First-principles data

Within r2SCAN meta-GGA, Sr2Cu3AgTe4 (space group C222, No. 21) is found to have a formation energy from the elements of -0.7 eV/atom.
Zr4Ta (space group P-1, No. 2) was studied in vdW-DF3-opt1, where its density of states N(E) averaged over approximately E_F ± 0.4 eV equals 1.569 states/eV per atom.
MoPdGeSi (space group Pmn21, No. 31) was studied in HISS, where its calculated E_g equals 0.0 eV.
CdAlInSeTe3 (space group P1, No. 1) was studied in GGA-PBEsol, where its electron effective mass equals 0.13 mₑ.